Task: estimate the HSE06 ΔSCF on r2SCAN geometries result for a Ga atom (neighbours O at 1.83, 1.96, 2.05 and 2.07 Å; H at 1.68 Å; nearest metal Ga at 2.94 Å; 1.68 Å from the defect) at an O vacancy holding two H (charge 0; as two H on metals; the missing O was bonded to 1 In and 2 Ga; nearest metals Ga at 2.0 Å, Ga at 2.2 Å, In at 2.3 Å, Ga at 2.8 Å and Ga at 3.5 Å) in a-InGaO (In:Ga = 1:2) (remark: not checked against measurements; a learned potential made the glass).
Answer: core-level Ga 2p binding-energy shift (relative to its element's mean in the defect-free film) -0.06 eV

Q: What does DFT-r2SCAN give for cleavage through a sheet of Si on N sites in the (10-10) plane of TaN (P-6m2) (WC-type structure, 2.95 Si per nm² or 1 per 4 primitive cells of the plane, neutral cell, cut between atomic planes 1.70 Å apart, with N outermost on one side and Ta on the other) (remark: r2SCAN probably overstates the clean faces' magnetism; the guest affects this cut only indirectly)?
A: The traction (at a rigid opening of 0.25 Å) is 43.7 GPa, the traction (at a rigid opening of 0.45 Å) is 53.7 GPa, the traction (at a rigid opening of 0.52 Å) is 54.2 GPa, the traction (at a rigid opening of 0.65 Å) is 52.7 GPa, the traction (at a rigid opening of 0.9 Å) is 43.4 GPa and the traction (at a rigid opening of 1.4 Å) is 16.4 GPa.

Task: estimate the DFT-r2SCAN result for a near-interfacial V_Ge center in a GeO2-on-Ge(001) stack (0.9 Å into the Ge from interface 1, at a site bonded to 2 Ge + 2 O, Fermi level at the VBM of Ge, against Ge) (remark: one site in one model; the defect moves or rebonds away from this site; includes a wider rearrangement of the stack; not converged with the cell's size; not checked against measurements).
Answer: formation energy (charge 0) 1.25 eV

Q: What does DFT-HSE06 give for substitutional boron on the aluminum site complexed with substitutional zirconium on the aluminum site (B_Al–Zr_Al) in AlN (ground-state configuration in each charge state) (remark: not checked against measurements)?
A: The relaxation volume (charge 0) is -1.2 Å³, the slope of the formation energy with tensile biaxial strain in the (001) plane (charge 0) is -62 meV/%, the slope of the formation energy with tensile strain under uniaxial stress along [100] (charge 0, minimum over orientations) is -55 meV/% and the slope of the formation energy with tensile strain under uniaxial stress along [100] (charge 0, maximum over orientations) is -5 meV/%.

Task: estimate the r2SCAN on r2SCAN+rVV10 geometries result for one H2O molecule in vitreous CaMgSi2O6 (most stable site in a single supercell, center 2.2 Å from the nearest unperturbed host atom, shortest guest–host distance d(H–O) = 1.43 Å) (remark: not checked against measurements; a learned potential made the glass; for the intact gas, which may also react with the glass).
Answer: solution energy (from the free gas, negative if bound) -0.83 eV

Q: What does HSE06 on r2SCAN geometries give for an O atom (bonded to 4 Zn; 3.07 Å from the defect) at an O vacancy holding two H (charge +2; as one H on metal and a hydroxyl; the missing O was bonded to 2 In and 2 Zn; nearest metals In at 2.1 Å, In at 2.2 Å, Zn at 2.6 Å, Zn at 3.1 Å and Zn at 3.2 Å) in a-In–Ga–Zn–O with cation ratio In:Ga:Zn = 2:1:3 (remark: such values missed their lab check; a learned potential made the glass)?
A: The quadrupole coupling C_Q of ¹⁷O is 2.18 MHz.

Q: What does r2SCAN+rVV10 give for polar orthorhombic (Pca21) ZrO2 with Al on 6.25% of the cation sites and H on 3.12% of the anion sites (stress-free, one quasi-random Zr30Al2O62H2 cell) (remark: not checked against measurements)?
A: The calculated band gap (counting any defect levels) is 4.2 eV.

Q: What does r2SCAN molecular dynamics give for one impact of a neutral 25 eV F atom on unsupported monolayer h-BN (0° incidence (along the surface normal), flight line 0.71 Å from B and 0.73 Å from N in the top plane, slab temperature 0 K, depth = distance below the highest host atom, negative if above) (remark: one trajectory, not a mean)?
A: The gain in potential energy (at 49.5 fs) is 16.11 eV, the gain in potential energy (at 76.5 fs) is 12.13 eV, the gain in potential energy (at 134.2 fs) is 13.07 eV, the gain in potential energy (at 226.3 fs) is 11.38 eV, the gain in potential energy (at 303.9 fs) is 5.83 eV and the gain in potential energy (at 416.8 fs) is 6.96 eV.